Simulation summary

crystal & system & functional & remark & result \\
\hline
surface reaction CHCC_ads → CH_ads + C2_ads over Mo(110) & - & r2SCAN+rVV10//rev-vdW-DF2 & not checked against measurements & reaction energy (each species adsorbed separately) -0.97 eV \\
isolated Ru adatom on one Ir layer pseudomorphic with Rh(111) & - & r2SCAN+rVV10 & not checked against measurements; the program warned about an electronic state; functionals disagree on its spin; the slab's magnetism may be an artefact; the added element's arrangement is assumed & hopping diffusion barrier in the easiest direction 0.234 eV \\
layered hexagonal GaN (layers constrained to be planar) co-doped with 8.33% Mg on the cation sublattice and 8.33% O on the anion sublattice & σ = 0, single SQS configuration, Ga44Mg4N44O4 & r2SCAN+rVV10 & - & effective coordination number of O 3.3; mean bond length of O 1.949 Å \\
gas-phase reaction ZrF4(NHMe2) → ZrF4 + HNMe2 & - & a collision-limit estimate on ωB97M(2)//PBE0-D3(BJ) & not checked against measurements & log10 of an upper bound on the high-pressure rate constant in s⁻¹ (200 °C) 5.7; log10 of an upper bound on the high-pressure rate constant in s⁻¹ (300 °C) 7.8; log10 of an upper bound on the high-pressure rate constant in s⁻¹ (400 °C) 9.3 \\
diamond (C) & N_C–As_C pair, charge 0, atom: As with 1 N at 1.70 Å and 4 C at 1.79 to 2.26 Å, part of the defect & r2SCAN ΔSCF & such values missed their lab check & core-level As 3d binding-energy shift (relative to As on C's site at charge +1) -1.55 eV; initial-state part of the As 3d shift (relative to As on C's site at charge +1) -1.19 eV; final-state (screening) part of the As 3d shift (relative to As on C's site at charge +1) -0.36 eV \\
Mn/1T-HfS2 monolayer with one upper-face S monovacancy (one Mn atom, no substrate) & - & rev-vdW-DF2 on r2SCAN+rVV10 geometries & the same calculation in r2SCAN+rVV10 missed its lab check & binding energy (at its deepest site, against the free atom, positive if bound) 3.04 eV; energy relative to the free atom (at the transition state for passing through) -0.85 eV; energy relative to an adatom on the pristine sheet (at its deepest site) -0.48 eV; energy relative to an adatom on the pristine sheet (at the transition state for passing through) 1.71 eV \\
the gas-phase silylation MoOCl4 + SiH4 → MoO(SiH3)Cl3 + HCl & - & ωB97M-V//ωB97X-D3(BJ) & not checked against measurements & reaction enthalpy at 298 K 11.7 kJ/mol; Gibbs energy of reaction at 100 °C and 1 bar 5.9 kJ/mol; Gibbs energy of reaction at 200 °C and 1 bar 4.4 kJ/mol; Gibbs energy of reaction at 300 °C and 1 bar 2.8 kJ/mol; Gibbs energy of reaction at 400 °C and 1 bar 1.1 kJ/mol \\
gas-phase dissociation SiMe2(OSiH3)⁻ → SiMe2 + SiH3O⁻ & - & ωB97M-V//ωB97X-D3(BJ) & not checked against measurements & dissociation energy at 0 K 2.49 eV \\
bare ruthenium(0001) & reaction [C6H17N2Si]* + Ru(PhEt)(Et-chd) → [C6H17N2Si]Ru(PhEt)* + Et-chd (Ru(PhEt)(Et-chd) = (1-ethyl-1,4-cyclohexadiene)(ethylbenzene)ruthenium) at a full inhibitor layer of bis(dimethylamino)dimethylsilane (bound by SiMe2(NMe2)2 → SiC6H17N2* + ½ H2; 1.9 per nm²), 1.57 nm² surface unit cell & rev-vdW-DF2//r2SCAN+rVV10 & not checked against measurements & reaction energy (from the separated reactants to the adsorbed products) 1.20 eV \\
gas-phase protolysis CuCl + (CH3)2NNH2 → Cu(CH3N(CH3)NH) + HCl & - & ωB97X-D3(BJ) & - & Cu-N distance (new bond in the first product) 1.88 Å; Cu-N Mayer bond order (new bond in the first product) 1.05; Hirshfeld charge on the Cu in the first product 0.27 e; H-Cl distance (new bond in the second product) 1.28 Å; H-Cl Mayer bond order (new bond in the second product) 0.99 \\
reaction TaCp(CO)2* → Ta(CO)2* + (Cp)* on Si-terminated TaSi2(10-12) & - & harmonic transition-state theory on rev-vdW-DF2 & this method missed its lab check on barriers; the surface itself rearranges; DFT didn't follow the whole path & log10 of the forward rate constant in s⁻¹ (200 °C) -11.5; log10 of the forward rate constant in s⁻¹ (300 °C) -7.3; log10 of the forward rate constant in s⁻¹ (400 °C) -4.4; log10 of the backward rate constant in s⁻¹ (300 °C, per site at unit coverages) 0.7 \\
4H-SiC & N_i defect, 4H phase, +2 charge state, spin-1/2 state, near-Cs symmetry & HSE06 & - & net spin on all the C atoms 0.37 electrons; net spin on all the N atoms 0.47 electrons; net spin on all the Si atoms 0.16 electrons \\